DFT results

At the DFT (r2SCAN) level, CrB-type ScSi shows a formation energy of -0.87 eV/atom.